## CaCd4Se4Te (Cm)
HSE06 hybrid DFT results
calculated bandgap energy: 0.66 eV

## Bi3SbS4Br4 (P1), (100) in-plane biaxial strain of +2.4%
B1WC results
calculated bandgap energy: 2.14 eV

## CsO2Cl (Cmcm)
r2SCAN+D4 results
calculated bandgap energy: 2.83 eV

## SiO2 (C2)
HSE06 hybrid DFT results
calculated bandgap energy: 7.54 eV
observed: SiO2 (amorphous, fused silica): band gap = 9.0 eV (298 K)

## Mg3BN3 (P63/mmc), (10-10) in-plane biaxial strain of -0.8%
r2SCAN meta-GGA results
calculated bandgap energy: 1.73 eV

## CrNiF6 (R-3)
HSE06 hybrid DFT results
calculated bandgap energy: 2.69 eV

## NbRuBi (F-43m)
HSE06 hybrid DFT results
calculated bandgap energy: 1.12 eV

## Tl4BiSb3 (I4/mmm), fixed In4BiSb3 cell
HSE06+D3(BJ) results
calculated bandgap energy: 0.00 eV

## ZnSiO3 (Ibam)
HSE06 hybrid DFT results
calculated bandgap energy: 5.41 eV

## SbP3 (R3)
MN15-L results
calculated bandgap energy: 1.01 eV

## WCo3Al2 (P4/mmm), +1.5% biaxial strain parallel to (001), zero out-of-plane strain
DFT (PBEsol) results
calculated bandgap energy: 0.00 eV

## 3R-CuInO2
HSE06 hybrid DFT results
calculated bandgap energy: 1.70 eV

## BeH2 (I-42d), under uniaxial strain of -2.4% in the [100] direction
HSE06 hybrid DFT results
calculated bandgap energy: 5.81 eV

## TiAg2Au (Fmmm)
HSE03 results
calculated bandgap energy: 0.00 eV

## IrRe3 (Pm-3m)
HSE06 hybrid DFT results
calculated bandgap energy: 0.00 eV

## TiSn3Te8 (P2/m)
HSE12 results
calculated bandgap energy: 0.00 eV